The (11-1) surface of Ag2CO3 [P21/m] was studied in r2SCAN+rVV10, where its surface energy γ equals 0.53 J m⁻².
Sr2CaBN3 [P4/mmm, tetragonal] was studied in r2SCAN, where its ε∞ equals 5.04, its frequency of the lowest-lying optic mode at the zone centre equals 56 cm⁻¹, its highest phonon frequency at Γ with the non-analytical term correction equals 1753 cm⁻¹ and its lowest IR-active phonon frequency equals 56 cm⁻¹.
A15 Mo3Ge [Pm-3n, cubic] was studied in r2SCAN, at 300 K with vibrations, where its equilibrium volume at 300 K (r2SCAN + phonons) equals 15.12 Å³ per atom.
Within r2SCAN, the ThSc4(100) surface [Cmmm, orthorhombic] is found to have a workfunction of 3.44 eV.
tetragonal EuVO4 [I4_1/amd, tetragonal] was studied in r2SCAN, where its formation enthalpy equals -2.98 eV/atom.
La2Zn2O5 [Pnma, orthorhombic] was studied in r2SCAN, where its crystallographic density Dx equals 6.49 g/cm³, its energy relative to the most stable decomposition products equals 52 meV atom⁻¹ and its cohesive energy per atom equals 5.50 eV/atom.
Within r2SCAN, Sc4NiGe8 [Pmm2, orthorhombic] is found to have a crystallographic density Dx of 5.89 g/cm³, an energy relative to the most stable decomposition products of 35 meV atom⁻¹, a cohesive energy per atom of 4.55 eV/atom and a total density of states (TDOS) at EF of 0.28 per eV per atom.
GaVSe2O8 [P2_1/c, monoclinic] was studied in r2SCAN+U+rVV10, where its modulus of rigidity (G) equals 29 GPa and its Young's modulus equals 71 GPa.
the ZrWMo(031) surface [Imma, orthorhombic] was studied in r2SCAN, where its surface energy γ equals 3.10 J m⁻².
La3BiO6 [P2_1/c, monoclinic] (temperature: 300) was studied in Boltzmann equation in r2SCAN, where its directionally averaged lattice thermal conductivity κL at 300 K from the r2SCAN phonon BTE equals 1.64 W/mK, its lattice thermal conductivity along the least conductive direction at 300 K (r2SCAN) equals 1.49 W/mK, its κL,max/κL,min (r2SCAN, 300 K) equals 1.15, its r2SCAN average phonon linewidth-to-frequency ratio at 300 K equals 5.3 % and its relative coherence contribution to the lattice thermal conductivity at 300 K (BTE, r2SCAN) equals 34.86 %.
Lu2O2(O2) [C2/m, monoclinic] (temperature: 300, mass of: O, mass: 175.0) was studied in Boltzmann equation in r2SCAN, with O's mass set to 175, where its orientation-averaged phonon thermal conductivity at 300 K from the Boltzmann transport equation using r²SCAN and a modified mass for one element equals 9.01 W/mK, its largest principal value of the r2SCAN BTE lattice thermal conductivity tensor at 300 K with the mass of one element artificially altered equals 9.65 W/mK, its lowest directional κL at 300 K (r2SCAN, phonon BTE, mass of one element altered) equals 8.29 W/mK, its ratio of maximum to minimum directional lattice thermal conductivity at 300 K from the Boltzmann transport equation with r2SCAN and an altered atomic mass for one element equals 1.16, its orientationally averaged lattice thermal conductivity κl at 300 K with monoisotopic elements and mass substitution on one species (Peierls–Boltzmann equation, r2SCAN) equals 9.03 W/mK and its mean relative phonon linewidth at 300 K (BTE, r2SCAN, one element's mass changed) equals 1.09 %.
MgAgIn14 [P4/mmm, tetragonal] was studied in r2SCAN, where its bulk elastic modulus equals 45 GPa.
Cd4ZnO5 [Cmc2_1, orthorhombic] (temperature: 300) was studied in HSE06, where its maximum directional lattice thermal conductivity κ_lat at T = 300 K (BTE with HSE06 force constants) equals 11.19 W/mK, its average lattice thermal conductivity without isotope scattering at 300 K from the Boltzmann transport equation using HSE06 equals 8.39 W/mK, its relative weight of the four-phonon channel in the scattering of phonons that carry heat, from HSE06-based Boltzmann transport at 300 K equals 13.3 %, its phonon mean free path at 50% cumulative lattice thermal conductivity at 300 K (BTE, HSE06) equals 37.8 nm, its 300 K lattice thermal conductivity (LTC) along a from the Peierls–Boltzmann equation using HSE06 equals 5.52 W/mK and its phononic thermal conductivity κph parallel to the crystallographic b axis at 300 K from the BTE at the HSE06 level equals 7.77 W/mK.
Within a model fitted to full electron-phonon transport (PBEsol, on bands fitted to HSE06's), BaCaBr4 [P2/c, monoclinic] is found to have a peak directionally averaged thermoelectric power factor for electrons, predicted by a model fit to full matrix elements of 1.6 μW/(cm K²).
Within RPBE against the same mixture relaxed again, ScHfGe4 [Amm2] (compare: mixture) is found to have an energy above the competing-phase mixture (RPBE) of -15 meV atom⁻¹.
ZrNi2Be3 [P6/mmm, hexagonal] (wavelength: 539, thickness: 10) was studied in r2SCAN+rVV10, where its smallest principal value of ħω_p equals 3.72 eV, its second-highest principal plasma energy divided by the highest equals 0.57, its reflectance at 539 nm equals 53 %, its LSPR quality factor −ε′/ε″ (λ = 539 nm) equals 0.27, its lightness L* equals 79 and its colour coordinate a* equals 3.
Cd4ZnTe5 [I-4, tetragonal] (temperature: 300, grain: 20) was studied in HSE06, where its phonon thermal conductivity along c at 300 K from Boltzmann transport calculations with the HSE06 hybrid functional equals 4.89 W/mK.
Within r2SCAN, Pt2AgGa [P4/mmm] is found to have a modulus of rigidity (G) of 57 GPa and a Young's modulus of 155 GPa.
Within AMSET without the carriers' screening of phonons (r2SCAN's bands fitted to HSE06's, without spin-orbit coupling), Ag2Ga2TeS3 [C2, monoclinic] (temperature: 600, bands: hse06, carriers: holes, doping: 19) is found to have an AMSET hole drift mobility at T = 600 K of 4 cm²/Vs, a hole mobility μh at 600 K along the second-highest-mobility axis (AMSET) of 4 cm²/Vs, a polar optical phonon (POP) fraction of intrinsic hole scattering at 600 K of 88 %, a Fröhlich scattering rate for holes in the pristine material at 600 K of 215.4 per ps, an AMSET-calculated mobility at 600 K for a hole concentration of 10¹⁹ cm⁻³ of 4 cm²/Vs and a p-type conductivity at p = 10¹⁹ cm⁻³ and 600 K (AMSET) of 6 S/cm.
AgSbTe [Pnma] (temperature: 300) was studied in HSE06, where its phonon thermal conductivity along c at 300 K from Boltzmann transport calculations with the HSE06 hybrid functional equals 1.22 W/mK.
CuRh2Te4 [C2/m, monoclinic] was studied in r2SCAN, where its total magnetic moment per atom equals 0.00 μB/atom.
Within r2SCAN, TcNi7 [Fm-3m, cubic] is found to have a crystallographic density Dx of 9.48 g/cm³, an energy relative to the most stable decomposition products of 102 meV atom⁻¹, a cohesive energy per atom of 4.77 eV/atom and a total density of states (TDOS) at EF of 1.07 per eV per atom.
Within r2SCAN, Fe2Co3Al [P-3m1, trigonal] is found to have a width of the energy window where the principal components of Re ε differ in sign of 0.00 eV, a C* (CIE L*C*h) of 2, a lightness L* of 80, a colour coordinate a* of 1, a b* (yellowness/blueness) of 2 and a smallest principal value of ħω_p of 4.91 eV.
the Cu13Al3(100) surface [Amm2, orthorhombic] was studied in r2SCAN, where its surface energy γ equals 1.63 J m⁻².
Zn3GaAlO6 [R3m, rhombohedral] was studied in r2SCAN, where its largest eigenvalue of κ_lat (r2SCAN, phonon BTE, T = 300 K) equals 15.93 W/mK.
The (321) surface of Mg3HfIr4 [Im-3m] was studied in r2SCAN, where its surface energy γ equals 2.28 J m⁻².
GaNb3N4 [Pm-3m] was studied in r2SCAN, where its calculated electronic band gap equals 0.00 eV.
SmRhSn [P-62m, hexagonal] was studied in r2SCAN, for the best-conducting or the mean polarisation (remark: above a zero of ε1 at 0.88 eV that is too damped to count), where its ħω_p of the lowest plasmon (most conductive polarisation or polarisation average) equals 14.54 eV.
the MnVO4(001) surface [Imma, orthorhombic] was studied in r2SCAN, where its surface energy γ equals 0.38 J m⁻².
BaHgO2 [R-3m, rhombohedral] was studied in DD-RSH-CAM with spin-orbit coupling, where its calculated electronic band gap equals 5.60 eV.
Y2BiSe [R-3m, rhombohedral] was studied in G₀W₀@r2SCAN, where its G0W0 electron lifetime at 2 eV equals 5.0 fs, its inelastic mean free path (IMFP) of 2 eV electrons from G₀W₀ equals 2.5 nm, its inelastic mean free path (IMFP) of 5 eV electrons from G₀W₀ equals 1.0 nm, its τh at 2 eV (G₀W₀) equals 12.3 fs and its inelastic scattering length of holes at 2 eV in the G0W0 approximation equals 5.8 nm.
Hf2NS [P6_3/mmc, hexagonal] was studied in r2SCAN, where its total magnetic moment per atom equals 0.00 μB/atom.